* clean (111) surface of rhodium, surface Rh atom (bonded to 9 Rh, and to Cl of the adsorbate; level with the adsorbate-free surface's top heavy atom; one of 3 alike) beside intact adsorbed SiCl4, coverage 1.01 per nm²: r2SCAN on r2SCAN+rVV10 geometries (remark: at best metastable, as a reacted form is lower) Q_Bader of Rh (ground state) -0.01 e, Bader charge on Rh in the core-hole state, including the charge of the hole -0.12 e
* lone rhodium adatom on suspended monolayer 1H-TaS2 with one oxygen dopant replacing an S atom of the upper face, where it lands from below: rev-vdW-DF2 Q_B(Rh) -0.12 e, Hirshfeld magnetic moment of Rh 0.00 Bohr magnetons, M_tot 0 Bohr magnetons, shortest Rh-S distance 2.23 Å, shortest Rh-Ta distance 2.68 Å
* one Rh atom on free-standing pristine graphene, where it lands: r2SCAN+rVV10 Q_B(Rh) 0.33 e, Hirshfeld magnetic moment of Rh 0.86 Bohr magnetons, M_tot 1 Bohr magnetons, shortest Rh-C distance 2.28 Å